First-principles data

Q: What does GGA-PBEsol give for a (100)-oriented surface of Pd5Au2Te (space group I4/mmm) (4.1 Å slab)?
A: The density of states within about 0.2 eV of the Fermi energy is 0.805 states/eV per atom.

Q: What does TASK give for Mn2NiPtS4O16 (space group C2/m)?
A: The largest on-site spin moment is 4.702 μB.

Task: estimate the GGA-PBEsol result for ScCu2O4 (space group C2/c) (remark: doubtful: it relaxed to a cell whose proportions differ from the given one's by over 8%).
Answer: density of states within about 0.4 eV of the Fermi energy 0.413 states/eV per atom, spin polarization near the Fermi level 27.72 % and largest on-site spin moment 0.227 μB

Task: estimate the GGA-PBEsol result for a (110)-oriented surface of MgIrZn (space group I4mm) (13.3 Å slab).
Answer: WF 4.43 eV

Task: estimate the DFT-LDA result for Cs2Pb2STe2 (space group C2/m).
Answer: calculated widest gap in the density of states around E_F 0.950 eV and calculated occupied-unoccupied gap 0.950 eV

Q: What does r²SCAN+D3(BJ) give for neutral O(i) in ordered Cd0.5Zn0.5Te (space group P-4m2) (32-atom supercell, elemental reference states)?
A: The formation energy E_f is -0.43 eV.

Q: What does GAM give for a (10-10)-oriented surface of Hf3PtCu2Zn3 (space group P-62m) (17.7 Å slab)?
A: The WF is 3.69 eV.

Task: estimate the HSE result for a (100)-oriented surface of YRh2Zn2 (space group P4/mbm) (18.0 Å slab).
Answer: density of states within about 0.2 eV of the Fermi energy 0.285 states/eV per atom

Q: What does r²SCAN+rVV10 give for Pb(Sn) in RuCuSn4 (space group Fmmm) (1-in-16 replacement)?
A: The density of states within about 0.4 eV of the Fermi energy is 0.369 states/eV per atom.

Q: What does HSE give for AuAl (space group I4/mcm) (remark: doubtful: it includes the strain energy of another functional's geometry)?
A: The ΔE_f is -0.34 eV/atom.
Experiment gives AuAl (phase not stated) a formation enthalpy of -18.5 kcal/mol, or -0.401 eV/atom (298 K).

Q: What does HSE give for a neutral Sc vacancy in Sc4TiAl3 (space group P4/mmm) (32-atom cell, from the pure elements) (remark: doubtful: it includes the strain energy of another functional's geometry)?
A: The formation energy E_f is 2.48 eV.

Task: estimate the r²SCAN+D3(BJ) result for a 2D sheet of As (space group P-3m1) (2-layer-thick film).
Answer: ionization energy 5.26 eV

Task: estimate the GGA-PBEsol result for neutral V(Zn) in Hf4ZnN2 (space group P21/m) (28-atom supercell).
Answer: density of states within about 0.4 eV of the Fermi energy 0.349 states/eV per atom

Task: estimate the GGA-PBEsol result for the (11-20) surface of Rb2O (space group R-3m) (6.3 Å film).
Answer: average nearest-neighbour interatomic distance 2.572 angstrom, slab thickness d between the centres of the outermost atoms 5.910 angstrom and minimum distance between any two atoms 2.525 angstrom

Task: estimate the WC result for Nb2CrRu (space group P4/mmm) (remark: doubtful: it includes the strain energy of another functional's geometry).
Answer: ΔE_f -0.16 eV/atom

Q: What does optB88-vdW give for Bi(Sn) in NbV2Sn2S10 (space group P-3m1) (1-in-6 replacement)?
A: The density of states within about 0.4 eV of the Fermi energy is 0.492 states/eV per atom, the spin polarization near the Fermi level is 54.10 % and the largest on-site spin moment is 1.295 μB.

Task: estimate the HSE result for a (001)-oriented surface of NbFeGe (space group Pnma) (10.5 Å slab).
Answer: calculated band gap 0.00 eV

Task: estimate the PET-MAD-S 1.6 (machine-learned potential) result for neutral Mg(Cu) in SrMgCu2 (space group P63/mmc) (32-atom supercell, elemental reference states).
Answer: formation energy E_f 0.49 eV

Task: estimate the HSE result for neutral V(Bi) in K4Ag2SbBi (space group Amm2) (32-atom supercell, elemental reference states) (remark: doubtful: it includes the strain energy of another functional's geometry).
Answer: formation energy E_f 2.89 eV

Task: estimate the r²SCAN result for a (100)-oriented surface of K2MgH3F (space group Immm) (9.9 Å slab).
Answer: ionization energy 4.36 eV

Task: estimate the GGA-PBEsol result for neutral B(i) in TaAl2C2 (space group P63/mmc) (40-atom supercell).
Answer: max. displacement of host atoms 0.198 angstrom

Q: What does r²SCAN give for ScInAlN3 (space group C2/c)?
A: The a-axis length is 5.455 angstrom, the lattice constant b is 9.355 angstrom and the unit-cell edge length c is 5.397 angstrom.

Task: estimate the rigid-ion Morse (force field) result for Zn12Si5GeO24 (space group P1).
Answer: energy of mixing ΔE_mix (reference states: Zn2SiO4 and Zn2GeO4, both in space group R-3) 1.604 meV atom⁻¹

Q: What does DFT-LDA give for a 2D sheet of TeSe2 (space group C2) (1L nanosheet) (remark: doubtful)?
A: The CBM effective mass is 0.49 mₑ.